Simulation summary

crystal; case; method; remark; vertical ionisation energy (VIE) [eV]; adiabatic ionisation potential (AIP) [eV]; vertical first electron affinity [eV]; adiabatic electron affinity (AEA) [eV]; VDE (anion) [eV]
gaseous ZrO(OH); name: hydroxooxozirconium; PBE0-D3(BJ)//ωB97X-D3(BJ); not checked against measurements; 6.80; 6.71; 1.03; 1.08; 1.12